| Formula | Case | Method | Remark | Energy of adsorption (negative = exothermic) [eV] | Change in adsorbate binding energy from the clean surface (positive = weakened, negative = strengthened) [eV] |
|---|---|---|---|---|---|
| NH3 on Mo(110) with 7.1 preadsorbed F atoms per nm² | lateral cell area: 1.12 nm² | RPBE//rev-vdW-DF2 | the same calculation in rev-vdW-DF2 missed its lab check on clean surfaces | -0.52 | 0.14 |